Computed values

monoclinic ThP2O7 (P2_1/m)
functional: DD-r2SCANH with spin-orbit coupling
excess of the least direct gap over the band gap by DD-r2SCANH: 0.00 eV

orthorhombic CuAgS (Cmcm)
functional: DD-r2SCANH with spin-orbit coupling
excess of the least direct gap over the band gap by DD-r2SCANH: 0.00 eV

Zn2SiO4-II
functional: DD-r2SCANH with spin-orbit coupling
excess of the least direct gap over the band gap by DD-r2SCANH: 0.07 eV

monoclinic NaH2BS3O12 (C2)
functional: DD-r2SCANH
excess of the least direct gap over the band gap by DD-r2SCANH: 0.00 eV

orthorhombic ordered Cs0.5Li0.5Au (Pmmn)
functional: DD-r2SCANH with spin-orbit coupling
excess of the least direct gap over the band gap by DD-r2SCANH: 0.36 eV

3R-MoS2
functional: DD-r2SCANH with spin-orbit coupling
excess of the least direct gap over the band gap by DD-r2SCANH: 0.67 eV

rocksalt SrO (Fm-3m)
functional: DD-r2SCANH with spin-orbit coupling
excess of the least direct gap over the band gap by DD-r2SCANH: 0.08 eV

Ruddlesden-Popper Sr2HfO4 (I4/mmm)
functional: DD-r2SCANH with spin-orbit coupling
excess of the least direct gap over the band gap by DD-r2SCANH: 0.12 eV

rhombohedral NbCsCl6 (R-3m)
functional: DD-r2SCANH with spin-orbit coupling
excess of the least direct gap over the band gap by DD-r2SCANH: 0.19 eV

orthorhombic Rb3AsSe4 (Pnma)
functional: DD-r2SCANH with spin-orbit coupling
excess of the least direct gap over the band gap by DD-r2SCANH: 0.00 eV

monoclinic AlPO4 (P2_1)
functional: DD-r2SCANH
excess of the least direct gap over the band gap by DD-r2SCANH: 0.01 eV

rhombohedral LaKO2 (R-3m)
functional: DD-r2SCANH with spin-orbit coupling
excess of the least direct gap over the band gap by DD-r2SCANH: 0.00 eV

orthorhombic SnMgBaS4 (Ama2)
functional: DD-r2SCANH with spin-orbit coupling
excess of the least direct gap over the band gap by DD-r2SCANH: 0.00 eV

orthorhombic CuKS (Pnma)
functional: DD-r2SCANH with spin-orbit coupling
excess of the least direct gap over the band gap by DD-r2SCANH: 0.03 eV

tetragonal BeCO3 (I4_1/acd)
functional: DD-r2SCANH
excess of the least direct gap over the band gap by DD-r2SCANH: 0.12 eV

NaSiBO4 (P63)
functional: DD-r2SCANH
excess of the least direct gap over the band gap by DD-r2SCANH: 0.00 eV